DFT results

Calculations on a neutral S monovacancy in trigonal In<sub>2</sub>Ga<sub>2</sub>SSe<sub>3</sub> (P3m1) (32-atom cell, from the pure elements) with PBE+D3(BJ) yield a formation energy of 3.38 eV.